First-principles data

Q: What does DD-PBE0 on HSE06 geometries give for the H-Fe pair (H_i–Fe_i) in diamond cubic Si (+1 charge state, spin-1, near-Cs symmetry)?
A: The total net spin on iron atoms is 2.04 electrons, the total net spin on hydrogen atoms is -0.04 electrons and the total net spin on silicon atoms is 0.00 electrons.

Q: What does DD-PBE0 on HSE06 geometries give for a Fe-on-Ga substitution in wurtzite GaN (-1 charge state, spin-2, near-Cs symmetry)?
A: The total net spin on iron atoms is 3.60 electrons, the total net spin on gallium atoms is 0.08 electrons and the total net spin on nitrogen atoms is 0.32 electrons.